DFT results

Crystal; Functional; Remark; Static dielectric constant
amorphous Si50La26Zr16B8 oxide; DFT (r2SCAN); a learned potential made the glass; 11.7
melt-quenched amorphous hafnium silicon tantalum oxide (Si/(Hf+Si+Ta) = 0.27, Ta/(Hf+Si+Ta) = 0.1); DFT (r2SCAN); a learned potential made the glass; 13.0
melt-quenched amorphous LaScON (20.3 at.% La, 20.3 at.% Sc, 56.4 at.% O and 3 at.% N); DFT (r2SCAN); a learned potential made the glass; 23.3
melt-quenched amorphous SiC (atomic ratio Si:C = 8:92, 3.226 g/cm3); DFT (r2SCAN); a learned potential made the glass; 10.8
melt-quenched amorphous In–Ge–Si–Se (11 at.% In, 25 at.% Ge, 5 at.% Si and 59 at.% Se); DFT (r2SCAN); a learned potential made the glass; 15.3
melt-quenched amorphous tin zinc hafnium indium oxide (Zn/(Sn+Zn+Hf+In) = 0.24, Hf/(Sn+Zn+Hf+In) = 0.14, In/(Sn+Zn+Hf+In) = 0.11); DFT (r2SCAN); a learned potential made the glass; 16.3
melt-quenched amorphous germanium tantalum oxide (Ta/(Ge+Ta) = 0.38); DFT (r2SCAN); a learned potential made the glass; 10.7
melt-quenched amorphous SiAlON (35.3 at.% Si, 4.4 at.% Al, 26.5 at.% O and 33.8 at.% N); DFT (r2SCAN); a learned potential made the glass; 6.91
melt-quenched amorphous HfAlON (21.6 at.% Hf, 19.9 at.% Al, 29.2 at.% O and 29.2 at.% N); DFT (r2SCAN); a learned potential made the glass; 18.8
amorphous Si62K29B9 oxide; DFT (r2SCAN); a learned potential made the glass; 5.26
melt-quenched amorphous zirconium titanium lead oxide (Ti/(Zr+Ti+Pb) = 0.29, Pb/(Zr+Ti+Pb) = 0.21); DFT (r2SCAN); a learned potential made the glass; 25.2
melt-quenched amorphous SiON (42.2 at.% Si, 4.6 at.% O and 53.2 at.% N); DFT (r2SCAN); a learned potential made the glass; 8.57